Relaxed structures from a DFT study of N on P's site at the B core of the 30° Shockley partial in BP (F-43m)

They can include metastable forms and reference structures, such as a clean host or a free molecule. Learned potentials proposed many of the starting structures, and made any amorphous part.

The defect in the dipole's cell (B288NP287), relaxed in r2SCAN:
576
Lattice="17.1489 -15.7539 0.7958 16.2748 15.7539 -0.6512 0 0 12.8304" pbc="T T T"
P 10.005 7.546 -0.246
B 11.876 8.199 -0.153
B 22.997 8.184 -0.198
P 13.769 4.912 -0.102
P 19.336 4.908 -0.085
B 15.624 5.562 -0.082
B 21.174 5.568 -0.128
P 15.608 7.526 -0.094
P 21.157 7.522 -0.137
B 17.462 8.175 -0.09
P 17.468 10.138 -0.068
P 11.892 10.179 -0.132
B 13.771 10.808 -0.074
B 19.318 10.788 -0.087
P 17.545 2.289 -0.016
B 13.817 2.946 -0.049
B 19.38 2.948 -0.042
P 13.818 12.771 -0.009
P 19.342 12.751 -0.034
B 15.691 13.428 0.014
P 10.333 -0.367 0.145
P 15.793 -0.332 0.084
B 12.126 0.315 0.074
B 17.623 0.325 0.064
B 10.367 -2.345 0.241
B 21.47 -2.279 0.212
P 23.433 -5.521 0.361
B 8.579 -5.03 0.377
P 8.58 -3.118 0.373
P 25.327 -2.777 0.411
P 6.721 -5.633 0.467
B 25.316 -4.817 0.452
B 4.906 -2.35 0.573
P 4.955 -0.354 0.705
B 27.262 -1.973 0.806
B 3.172 0.331 0.789
P 32.969 -0.341 0.927
B 31.16 0.327 0.97
P 3.362 2.31 0.959
B 5.263 2.953 1.032
N 27.434 -0.275 1.135
P 5.305 4.926 1.102
B 27.599 3.043 1.229
P 27.619 4.973 1.257
B 7.188 5.558 1.255
B 9.071 8.225 1.321
P 9.143 2.242 1.43
P 25.803 2.353 1.381
P 10.961 4.905 1.424
B 23.938 5.599 1.369
P 23.926 7.541 1.378
B 11.001 2.932 1.489
B 22.147 2.962 1.499
P 16.56 4.907 1.531
P 22.109 4.921 1.462
B 12.823 5.567 1.482
B 18.406 5.559 1.519
P 12.812 7.54 1.465
P 18.387 7.519 1.509
B 14.677 8.184 1.506
B 20.233 8.171 1.48
P 20.232 10.126 1.498
P 14.689 10.151 1.531
B 16.551 10.8 1.547
P 7.672 -0.543 1.598
P 24.156 -0.281 1.638
B 20.413 0.332 1.638
P 14.762 2.289 1.58
P 20.321 2.295 1.561
B 16.606 2.944 1.576
P 16.591 12.765 1.606
B 18.447 13.423 1.597
B 16.823 -12.774 1.748
P 13.025 -0.342 1.711
P 18.58 -0.329 1.671
B 9.382 0.292 1.715
B 14.856 0.325 1.68
P 14.97 -13.444 1.756
P 16.866 -10.81 1.806
B 18.727 -10.154 1.824
P 18.745 -8.187 1.847
B 15.034 -7.531 1.843
P 15.021 -5.571 1.832
B 16.866 -4.914 1.822
P 11.289 -2.981 1.848
P 16.824 -2.95 1.775
B 13.112 -2.306 1.788
B 18.667 -2.293 1.772
B 13.184 -10.14 1.854
P 13.191 -8.187 1.871
B 20.609 -7.532 1.888
P 20.604 -5.561 1.871
B 11.32 -4.941 1.886
B 22.466 -4.894 1.93
P 22.435 -2.923 1.862
B 24.287 -2.231 1.924
B 25.931 0.462 1.894
P 24.355 -8.201 2.029
B 9.499 -7.568 1.967
P 9.491 -5.625 1.974
B 7.649 -2.439 1.965
P 26.236 -5.53 2.094
B 5.8 -4.985 2.095
P 5.811 -3.04 2.128
B 28.107 -4.881 2.237
P 28.159 -2.89 2.327
B 6.025 0.295 2.28
B 30.065 -2.312 2.399
P 2.263 -0.344 2.377
B 0.445 0.33 2.42
P 30.2 -0.339 2.518
B 28.353 0.255 2.452
P 6.212 2.26 2.628
P 28.497 2.294 2.748
B 8.13 2.87 2.941
P 8.132 4.875 2.904
B 26.701 5.612 2.88
B 24.857 3.078 2.951
P 24.85 4.989 2.958
B 10.004 5.555 2.992
P 10.004 7.548 2.96
B 11.872 8.206 3.049
B 23.004 8.175 3.009
P 11.959 2.278 3.14
P 23.069 2.326 3.101
P 13.766 4.911 3.106
P 19.341 4.907 3.121
B 15.622 5.562 3.125
B 21.181 5.565 3.077
P 15.607 7.526 3.114
P 21.16 7.521 3.07
B 17.462 8.177 3.117
P 17.47 10.141 3.139
P 11.885 10.192 3.069
B 13.765 10.814 3.136
B 19.323 10.792 3.12
B 23.139 0.354 3.191
P 17.551 2.289 3.19
B 13.811 2.944 3.16
B 19.387 2.946 3.163
P 13.811 12.78 3.205
P 19.357 12.756 3.171
B 15.679 13.432 3.226
P 17.724 -13.44 3.34
P 15.809 -0.332 3.288
P 21.334 -0.316 3.264
B 12.066 0.315 3.303
B 17.643 0.325 3.266
B 14.061 -12.781 3.378
B 19.597 -12.777 3.365
P 14.095 -10.813 3.434
P 19.648 -10.811 3.429
B 15.946 -10.154 3.419
P 15.959 -8.189 3.442
B 17.813 -7.533 3.447
P 17.802 -5.568 3.434
B 14.09 -4.92 3.436
P 14.05 -2.959 3.393
P 19.616 -2.946 3.4
B 15.884 -2.296 3.367
B 21.464 -2.278 3.42
P 10.232 -0.374 3.375
B 21.523 -10.165 3.489
P 10.427 -8.205 3.547
P 21.545 -8.189 3.509
B 12.266 -7.54 3.487
P 12.254 -5.585 3.478
B 19.657 -4.912 3.455
B 10.352 -2.331 3.454
B 23.416 -7.535 3.6
P 23.422 -5.547 3.568
B 8.555 -4.965 3.591
P 8.54 -3.003 3.589
P 25.308 -2.877 3.611
P 6.719 -5.629 3.676
B 25.295 -4.869 3.656
B 4.938 -2.353 3.778
B 25.829 0.506 3.84
B 27.235 -2.271 3.935
P 5.074 -0.373 3.888
B 3.243 0.321 3.968
P 32.914 -0.335 4.145
P 27.49 -0.319 4.151
B 31.077 0.337 4.188
P 3.373 2.303 4.158
B 5.268 2.943 4.229
P 5.308 4.919 4.305
B 27.618 3.006 4.393
P 27.627 4.952 4.449
P 25.802 2.362 4.458
B 7.188 5.552 4.462
B 9.068 8.217 4.534
P 9.116 2.233 4.647
P 10.955 4.901 4.633
B 23.941 5.591 4.596
P 23.928 7.536 4.598
P 24.202 -0.275 4.75
B 10.988 2.924 4.698
B 22.146 2.962 4.713
P 16.56 4.907 4.737
P 22.108 4.92 4.675
B 12.819 5.565 4.688
B 18.406 5.559 4.725
P 12.809 7.54 4.671
P 18.386 7.519 4.715
B 14.676 8.183 4.713
B 20.231 8.169 4.686
P 20.228 10.123 4.707
P 14.688 10.15 4.736
P 14.765 2.289 4.784
P 20.32 2.294 4.774
B 16.608 2.944 4.781
B 16.551 10.801 4.752
P 16.592 12.767 4.809
B 18.45 13.423 4.798
P 13.042 -0.341 4.9
P 18.576 -0.33 4.889
B 14.866 0.325 4.873
B 20.407 0.331 4.859
P 14.949 -13.437 4.966
B 16.812 -12.775 4.959
P 16.861 -10.81 5.015
B 18.724 -10.154 5.033
P 15.021 -5.572 5.04
B 16.865 -4.914 5.03
P 11.292 -2.982 5.047
P 16.823 -2.951 4.984
B 13.116 -2.306 4.989
B 18.666 -2.294 4.981
B 9.273 0.28 4.984
B 13.188 -10.145 5.056
P 13.191 -8.19 5.077
P 18.744 -8.186 5.056
B 15.035 -7.532 5.05
B 20.608 -7.532 5.097
P 20.605 -5.56 5.078
B 11.322 -4.942 5.087
B 22.469 -4.895 5.136
P 22.444 -2.919 5.066
B 24.31 -2.228 5.112
P 24.353 -8.208 5.237
B 9.5 -7.57 5.163
P 9.493 -5.628 5.162
P 26.23 -5.545 5.31
B 5.795 -4.99 5.306
B 7.623 -2.433 5.262
P 5.797 -3.048 5.353
B 28.109 -4.911 5.471
P 28.143 -2.937 5.551
B 30.039 -2.308 5.616
P 2.281 -0.343 5.558
B 0.456 0.332 5.606
B 5.909 0.312 5.553
P 7.61 -0.539 5.665
P 30.152 -0.326 5.798
B 28.321 0.357 5.866
P 6.186 2.272 5.851
P 28.468 2.33 5.986
P 8.126 4.876 6.115
B 26.708 5.593 6.084
B 8.119 2.878 6.154
B 24.908 2.945 6.165
P 24.878 4.92 6.167
B 10.002 5.553 6.202
P 10.004 7.542 6.171
B 22.998 8.18 6.214
P 11.969 2.28 6.344
P 23.086 2.308 6.307
P 13.768 4.915 6.313
P 19.337 4.907 6.328
B 15.624 5.563 6.332
B 21.176 5.567 6.284
P 15.606 7.527 6.321
P 21.158 7.521 6.277
B 11.875 8.194 6.263
B 17.461 8.177 6.324
P 17.466 10.14 6.347
P 11.892 10.17 6.285
B 13.767 10.809 6.343
B 19.317 10.789 6.328
B 23.236 0.355 6.389
P 17.546 2.288 6.397
B 13.816 2.948 6.366
B 19.381 2.947 6.37
P 13.812 12.776 6.409
P 19.34 12.752 6.381
B 15.685 13.431 6.431
P 17.727 -13.439 6.543
P 15.794 -0.333 6.497
P 21.384 -0.32 6.462
B 12.126 0.315 6.489
B 17.626 0.324 6.475
B 14.048 -12.77 6.596
B 19.601 -12.78 6.567
P 14.092 -10.808 6.646
P 19.65 -10.813 6.633
B 15.944 -10.153 6.629
P 17.803 -5.567 6.642
B 14.086 -4.921 6.644
P 14.046 -2.959 6.601
P 19.619 -2.945 6.606
B 15.88 -2.297 6.575
B 21.472 -2.281 6.625
P 10.333 -0.367 6.56
B 21.524 -10.169 6.695
P 15.959 -8.188 6.65
P 21.545 -8.191 6.716
B 12.264 -7.544 6.694
B 17.813 -7.532 6.655
P 12.249 -5.587 6.686
B 19.657 -4.911 6.662
B 10.367 -2.345 6.657
P 10.424 -8.209 6.752
B 23.415 -7.537 6.808
P 23.419 -5.547 6.777
B 8.58 -5.031 6.793
P 8.58 -3.118 6.789
P 25.293 -2.86 6.826
P 6.721 -5.636 6.881
B 25.289 -4.863 6.867
B 4.904 -2.35 6.988
P 4.949 -0.354 7.12
B 27.208 -2.252 7.156
B 3.163 0.331 7.203
P 32.954 -0.336 7.347
B 31.137 0.336 7.395
P 3.357 2.309 7.374
B 5.26 2.952 7.448
P 27.365 -0.288 7.522
P 5.302 4.923 7.518
B 27.601 3.012 7.647
P 27.621 4.954 7.673
B 7.186 5.554 7.672
B 9.068 8.217 7.741
P 9.143 2.242 7.846
P 25.769 2.386 7.822
P 10.961 4.906 7.84
B 23.938 5.6 7.782
P 23.926 7.54 7.791
B 11.001 2.932 7.905
B 22.143 2.964 7.912
P 16.56 4.906 7.945
P 22.108 4.922 7.875
B 12.823 5.568 7.899
B 18.407 5.559 7.933
P 12.811 7.541 7.885
P 18.387 7.519 7.923
B 14.676 8.185 7.922
B 20.233 8.17 7.893
P 20.232 10.125 7.912
P 14.688 10.152 7.947
P 7.671 -0.543 8.012
B 20.407 0.332 8.049
P 14.763 2.289 7.994
P 20.318 2.295 7.974
B 16.607 2.943 7.99
B 16.55 10.802 7.963
P 16.589 12.768 8.022
B 18.446 13.424 8.012
P 13.026 -0.342 8.126
P 18.576 -0.33 8.083
P 24.077 -0.277 8.078
B 9.382 0.292 8.13
B 14.857 0.325 8.093
P 14.961 -13.435 8.173
B 16.818 -12.773 8.164
P 16.864 -10.809 8.222
B 18.726 -10.155 8.24
P 15.021 -5.572 8.247
B 16.865 -4.914 8.237
P 16.823 -2.951 8.19
B 13.113 -2.307 8.202
B 18.666 -2.293 8.186
B 13.185 -10.145 8.27
P 13.19 -8.19 8.287
P 18.744 -8.187 8.263
B 15.035 -7.533 8.258
B 20.607 -7.535 8.304
P 20.601 -5.563 8.287
B 11.321 -4.942 8.301
B 22.462 -4.9 8.346
P 11.289 -2.982 8.262
P 22.43 -2.928 8.279
B 24.282 -2.233 8.339
P 24.352 -8.207 8.446
B 9.501 -7.573 8.382
P 9.493 -5.629 8.389
B 7.649 -2.439 8.379
B 25.763 0.53 8.412
P 26.232 -5.545 8.517
B 5.8 -4.987 8.508
P 5.81 -3.041 8.541
B 28.114 -4.913 8.676
B 6.023 0.295 8.693
P 28.149 -2.942 8.752
B 30.052 -2.312 8.82
P 2.256 -0.343 8.794
B 0.434 0.331 8.843
P 30.231 -0.335 8.992
P 6.212 2.26 9.043
B 28.454 0.333 9.108
P 28.509 2.324 9.206
P 8.132 4.875 9.32
B 26.703 5.602 9.301
B 8.13 2.87 9.357
B 24.838 3.111 9.385
P 24.841 5.009 9.383
B 10.004 5.555 9.409
P 10.005 7.548 9.38
B 23.003 8.175 9.423
P 23.054 2.333 9.521
P 13.767 4.91 9.521
P 19.341 4.907 9.536
B 15.623 5.561 9.54
B 21.18 5.566 9.492
P 15.607 7.526 9.528
P 21.16 7.521 9.485
B 11.874 8.205 9.477
B 17.463 8.176 9.531
P 11.887 10.19 9.503
B 19.324 10.791 9.534
B 23.084 0.357 9.621
P 11.96 2.278 9.556
P 17.551 2.289 9.605
B 13.812 2.943 9.575
B 19.386 2.946 9.578
P 17.47 10.14 9.553
B 13.766 10.813 9.555
P 13.811 12.779 9.622
P 19.357 12.756 9.585
B 15.681 13.431 9.644
P 15.809 -0.332 9.703
P 21.3 -0.316 9.69
B 12.067 0.315 9.718
B 17.642 0.325 9.682
P 17.719 -13.439 9.758
B 14.068 -12.766 9.806
B 19.594 -12.777 9.782
P 19.647 -10.811 9.845
B 15.948 -10.151 9.837
P 14.05 -2.96 9.808
P 19.612 -2.948 9.816
B 15.884 -2.296 9.782
B 21.457 -2.278 9.837
P 10.232 -0.374 9.789
P 14.099 -10.805 9.855
B 21.522 -10.165 9.905
P 15.96 -8.187 9.858
P 21.544 -8.188 9.925
B 12.267 -7.541 9.903
B 17.813 -7.532 9.863
P 12.254 -5.587 9.893
P 17.801 -5.568 9.85
B 14.09 -4.921 9.851
B 19.654 -4.913 9.871
B 10.352 -2.331 9.868
P 10.43 -8.211 9.964
B 23.416 -7.534 10.017
P 23.421 -5.546 9.985
B 8.555 -4.966 10.005
P 8.54 -3.004 10.003
P 25.302 -2.87 10.031
P 6.719 -5.629 10.09
B 25.293 -4.864 10.074
B 4.938 -2.353 10.193
P 5.075 -0.373 10.301
B 25.785 0.529 10.297
B 27.224 -2.26 10.352
B 3.245 0.322 10.382
P 32.923 -0.336 10.586
B 31.09 0.335 10.643
P 3.374 2.304 10.573
B 5.269 2.945 10.645
P 27.439 -0.309 10.694
P 5.309 4.922 10.72
B 27.613 3.001 10.842
P 25.785 2.386 10.885
P 27.627 4.949 10.881
B 7.19 5.556 10.877
P 10.956 4.9 11.049
B 23.936 5.603 11.019
P 23.925 7.544 11.017
B 9.07 8.226 10.951
P 9.117 2.232 11.062
B 10.989 2.923 11.114
B 22.14 2.965 11.134
P 22.105 4.923 11.094
B 12.821 5.563 11.106
B 18.407 5.559 11.14
P 12.811 7.537 11.09
P 18.386 7.518 11.13
B 14.678 8.181 11.128
B 20.232 8.169 11.101
P 20.229 10.123 11.122
P 24.165 -0.263 11.164
P 14.766 2.289 11.199
P 20.315 2.296 11.193
B 16.608 2.944 11.197
P 16.561 4.906 11.152
P 14.691 10.148 11.152
B 16.554 10.798 11.168
P 16.595 12.764 11.224
B 18.454 13.422 11.214
P 13.043 -0.341 11.315
P 18.568 -0.329 11.311
B 14.866 0.324 11.289
B 20.393 0.332 11.286
P 14.95 -13.438 11.392
B 16.812 -12.774 11.38
P 16.862 -10.81 11.433
B 18.724 -10.153 11.449
B 16.864 -4.914 11.446
P 16.821 -2.951 11.4
B 13.116 -2.306 11.404
B 18.663 -2.294 11.398
B 9.274 0.28 11.399
B 13.187 -10.146 11.477
P 13.191 -8.19 11.495
P 18.744 -8.185 11.472
B 15.034 -7.533 11.467
B 20.609 -7.53 11.513
P 15.02 -5.572 11.456
P 20.606 -5.557 11.495
B 11.322 -4.941 11.502
P 11.293 -2.982 11.462
P 22.442 -2.914 11.483
B 24.302 -2.208 11.528
B 9.499 -7.568 11.578
P 9.493 -5.627 11.576
B 22.47 -4.888 11.552
P 24.356 -8.202 11.653
P 26.235 -5.528 11.728
B 5.795 -4.99 11.721
B 7.623 -2.432 11.677
P 5.798 -3.048 11.768
B 28.106 -4.88 11.904
P 28.144 -2.874 11.991
B 30.048 -2.305 12.032
P 2.293 -0.344 11.975
B 0.476 0.33 12.027
B 5.911 0.313 11.967
P 7.612 -0.539 12.079
P 30.118 -0.33 12.255
P 6.188 2.273 12.265
P 28.44 2.293 12.449
B 28.196 0.275 12.538
P 8.127 4.878 12.53
B 26.704 5.605 12.503
B 8.12 2.879 12.568
B 24.909 2.953 12.584
P 24.876 4.927 12.587
B 10.003 5.554 12.616
P 23.088 2.31 12.725
B 23.24 0.355 12.809
P 11.969 2.279 12.759
P 21.386 -0.318 12.884
P 17.734 -13.439 12.96
B 14.035 -12.791 13.023
B 19.606 -12.777 12.983
P 19.654 -10.809 13.049
B 15.941 -10.158 13.046
P 14.045 -2.958 13.017
P 19.619 -2.944 13.022
B 15.88 -2.296 12.991
P 14.085 -10.818 13.065
B 21.529 -10.163 13.11
P 15.957 -8.191 13.066
P 21.551 -8.182 13.131
B 12.264 -7.54 13.11
B 17.812 -7.534 13.071
P 12.249 -5.584 13.101
P 17.802 -5.567 13.058
B 14.086 -4.92 13.06
B 19.657 -4.91 13.078
P 10.422 -8.202 13.168
B 23.425 -7.521 13.223
